First-principles data

When AlBN₂ (space group P3m1) (under biaxial strain of +1.2% in the (101̄0) plane) is calculated with PBE, the volume is 8.5 Å³/atom.